| Crystal | Symmetry | System | Functional | Mean distance to the nearest neighbour [Å] | Distance between the film's outermost nuclei [Å] | Shortest distance between two atoms [Å] |
|---|---|---|---|---|---|---|
| Li2ZnSiS4 | I-4 | (100) surface, 8.3 Å film | DFT-HSE06 | 2.202 | 8.310 | 2.077 |